Formula, Functional, Remark, "Eth (thermochemical, 0 K) [eV]"
gas-phase dissociative ionization e⁻ + Nb(NtBu)(NEt2) → Nb(NEt2)⁺ (rearranged) + NtBu + 2 e⁻, ωB97M-V//ωB97X-D3(BJ), not checked against measurements; a ground state's spin is unsure, 10.62